Computed values

compound	space group	method	result
ordered Hf<sub>2.5</sub>Ti<sub>2.5</sub>Si<sub>3</sub>	Amm2	r²SCAN	bare conduction-electron plasma energy E<sub>p</sub> 2.63 eV; lowest principal unscreened plasma frequency 2.35 eV; lowest plasmon excitation energy 18.22 eV; total solar absorptance of an opaque surface 47 %; luminous transmittance of a 10 nm thick film 19 %; spectral width of the hyperbolic regime 0.00 eV
Sn<sub>3</sub>PtLa	Cmmm	r²SCAN	bare conduction-electron plasma energy E<sub>p</sub> 3.68 eV; lowest principal unscreened plasma frequency 2.07 eV; lowest plasmon excitation energy 12.75 eV; total solar absorptance of an opaque surface 45 %; luminous transmittance of a 10 nm thick film 23 %; spectral width of the hyperbolic regime 0.00 eV
Ir<sub>9</sub>Y<sub>2</sub>B<sub>6</sub>	P6/mmm	r²SCAN	bare conduction-electron plasma energy E<sub>p</sub> 4.12 eV; lowest principal unscreened plasma frequency 3.99 eV; lowest plasmon excitation energy 23.09 eV; total solar absorptance of an opaque surface 52 %; luminous transmittance of a 10 nm thick film 34 %; spectral width of the hyperbolic regime 0.00 eV
L21 SnPd<sub>2</sub>Y	-	r²SCAN	bare conduction-electron plasma energy E<sub>p</sub> 4.56 eV; lowest plasmon excitation energy 12.77 eV; −ε<sub>1</sub>/ε<sub>2</sub> at 633 nm 0.42; total solar absorptance of an opaque surface 44 %; luminous transmittance of a 10 nm thick film 42 %; mean interband ε″ (800–2500 nm) 29
YPo	Fm-3m	r2SCAN+rVV10	bare conduction-electron plasma energy E<sub>p</sub> 5.38 eV; lowest plasmon excitation energy 13.11 eV; −ε<sub>1</sub>/ε<sub>2</sub> at 633 nm 0.36; total solar absorptance of an opaque surface 48 %; luminous transmittance of a 10 nm thick film 75 %; mean interband ε″ (800–2500 nm) 4.8
Zn<sub>3</sub>PdSc<sub>3</sub>Ge<sub>2</sub>	P-62m	r²SCAN	bare conduction-electron plasma energy E<sub>p</sub> 2.93 eV; lowest principal unscreened plasma frequency 2.54 eV; lowest plasmon excitation energy 14.80 eV; total solar absorptance of an opaque surface 49 %; luminous transmittance of a 10 nm thick film 25 %; spectral width of the hyperbolic regime 0.01 eV
Pd<sub>3</sub>NdS<sub>4</sub>	Pm-3n	r²SCAN	bare conduction-electron plasma energy E<sub>p</sub> 2.47 eV; lowest plasmon excitation energy 18.94 eV; total solar absorptance of an opaque surface 62 %; luminous transmittance of a 10 nm thick film 36 %; mean interband ε″ (800–2500 nm) 7.5
Ga<sub>2</sub>PdCa<sub>8</sub>	C2/m	r²SCAN	bare conduction-electron plasma energy E<sub>p</sub> 2.03 eV; lowest principal unscreened plasma frequency 1.78 eV; lowest plasmon excitation energy 10.31 eV; −ε<sub>1</sub>/ε<sub>2</sub> at 633 nm 0.44; total solar absorptance of an opaque surface 43 %; luminous transmittance of a 10 nm thick film 37 %
ordered Mg<sub>0.75</sub>Zn<sub>0.25</sub>	Cmcm	r²SCAN	bare conduction-electron plasma energy E<sub>p</sub> 6.22 eV; lowest principal unscreened plasma frequency 6.00 eV; lowest plasmon excitation energy 11.35 eV; −ε<sub>1</sub>/ε<sub>2</sub> at 633 nm 1.8; total solar absorptance of an opaque surface 15 %; luminous transmittance of a 10 nm thick film 16 %
AlZn<sub>17</sub>Sc	R3m	r²SCAN	bare conduction-electron plasma energy E<sub>p</sub> 4.61 eV; lowest plasmon excitation energy 12.48 eV; −ε<sub>1</sub>/ε<sub>2</sub> at 633 nm 0.30; total solar absorptance of an opaque surface 27 %; luminous transmittance of a 10 nm thick film 10 %; spectral width of the hyperbolic regime 0.00 eV
RaGa2	P6/mmm	r²SCAN	bare conduction-electron plasma energy E<sub>p</sub> 2.66 eV; lowest principal unscreened plasma frequency 2.09 eV; lowest plasmon excitation energy 9.95 eV; total solar absorptance of an opaque surface 53 %; luminous transmittance of a 10 nm thick film 33 %; spectral width of the hyperbolic regime 0.00 eV
Cr2GaC	P63/mmc	r²SCAN	bare conduction-electron plasma energy E<sub>p</sub> 2.40 eV; lowest principal unscreened plasma frequency 1.27 eV; lowest plasmon excitation energy 13.54 eV; total solar absorptance of an opaque surface 47 %; luminous transmittance of a 10 nm thick film 21 %; spectral width of the hyperbolic regime 0.00 eV
Y6Mg5Ag	Cmmm	r²SCAN	bare conduction-electron plasma energy E<sub>p</sub> 2.91 eV; lowest principal unscreened plasma frequency 2.78 eV; lowest plasmon excitation energy 11.44 eV; −ε<sub>1</sub>/ε<sub>2</sub> at 633 nm 0.17; total solar absorptance of an opaque surface 44 %; luminous transmittance of a 10 nm thick film 30 %
In<sub>12</sub>RhY<sub>4</sub>	Im-3m	r²SCAN	bare conduction-electron plasma energy E<sub>p</sub> 3.58 eV; lowest plasmon excitation energy 12.29 eV; −ε<sub>1</sub>/ε<sub>2</sub> at 633 nm 0.16; total solar absorptance of an opaque surface 35 %; luminous transmittance of a 10 nm thick film 17 %; mean interband ε″ (800–2500 nm) 51
Mg<sub>5</sub>Ge<sub>2</sub>Bi<sub>2</sub>	Cmce	r²SCAN	bare conduction-electron plasma energy E<sub>p</sub> 3.15 eV; lowest principal unscreened plasma frequency 1.91 eV; lowest plasmon excitation energy 14.15 eV; total solar absorptance of an opaque surface 44 %; luminous transmittance of a 10 nm thick film 15 %; spectral width of the hyperbolic regime 0.00 eV
Ni<sub>4</sub>YCa	F-43m	r²SCAN	bare conduction-electron plasma energy E<sub>p</sub> 3.52 eV; lowest plasmon excitation energy 9.53 eV; −ε<sub>1</sub>/ε<sub>2</sub> at 633 nm 0.41; total solar absorptance of an opaque surface 38 %; luminous transmittance of a 10 nm thick film 29 %; mean interband ε″ (800–2500 nm) 47
Y5Mg4Ru	P4/mmm	r²SCAN	bare conduction-electron plasma energy E<sub>p</sub> 3.12 eV; lowest plasmon excitation energy 11.70 eV; −ε<sub>1</sub>/ε<sub>2</sub> at 633 nm 0.14; total solar absorptance of an opaque surface 44 %; luminous transmittance of a 10 nm thick film 32 %; spectral width of the hyperbolic regime 0.00 eV
Ga<sub>4</sub>Cu<sub>3</sub>La<sub>2</sub>Ge	P-4m2	r²SCAN	bare conduction-electron plasma energy E<sub>p</sub> 4.58 eV; lowest principal unscreened plasma frequency 3.14 eV; lowest plasmon excitation energy 13.49 eV; −ε<sub>1</sub>/ε<sub>2</sub> at 633 nm 0.17; total solar absorptance of an opaque surface 40 %; luminous transmittance of a 10 nm thick film 23 %
RhMnTaTi	P4mm	r²SCAN	bare conduction-electron plasma energy E<sub>p</sub> 4.38 eV; lowest principal unscreened plasma frequency 4.06 eV; lowest plasmon excitation energy 13.26 eV; total solar absorptance of an opaque surface 43 %; luminous transmittance of a 10 nm thick film 18 %; spectral width of the hyperbolic regime 0.00 eV
Ga<sub>2</sub>InMg	P4/mmm	r²SCAN	bare conduction-electron plasma energy E<sub>p</sub> 9.59 eV; lowest principal unscreened plasma frequency 9.42 eV; lowest plasmon excitation energy 12.68 eV; −ε<sub>1</sub>/ε<sub>2</sub> at 633 nm 2.1; total solar absorptance of an opaque surface 12 %; luminous transmittance of a 10 nm thick film 13 %
AlZn<sub>2</sub>BaSi	Imm2	r²SCAN	bare conduction-electron plasma energy E<sub>p</sub> 3.92 eV; lowest principal unscreened plasma frequency 2.06 eV; lowest plasmon excitation energy 12.11 eV; total solar absorptance of an opaque surface 46 %; luminous transmittance of a 10 nm thick film 18 %; spectral width of the hyperbolic regime 0.12 eV
La2Ni3ZnGe4	P-4m2	r²SCAN	bare conduction-electron plasma energy E<sub>p</sub> 4.42 eV; lowest principal unscreened plasma frequency 3.06 eV; lowest plasmon excitation energy 15.03 eV; total solar absorptance of an opaque surface 46 %; luminous transmittance of a 10 nm thick film 32 %; spectral width of the hyperbolic regime 0.00 eV
Zr<sub>2</sub>Sc<sub>3</sub>MgN<sub>6</sub>	C2/m	r²SCAN	bare conduction-electron plasma energy E<sub>p</sub> 4.06 eV; lowest principal unscreened plasma frequency 3.41 eV; lowest plasmon excitation energy 1.55 eV; interband absorption onset energy 2.46 eV; transparency window width above the plasmon energy 0.91 eV; total solar absorptance of an opaque surface 60 %
La2Ru2Zn15	R-3m	r²SCAN	bare conduction-electron plasma energy E<sub>p</sub> 2.70 eV; lowest principal unscreened plasma frequency 2.32 eV; lowest plasmon excitation energy 13.75 eV; −ε<sub>1</sub>/ε<sub>2</sub> at 633 nm 0.45; total solar absorptance of an opaque surface 34 %; luminous transmittance of a 10 nm thick film 21 %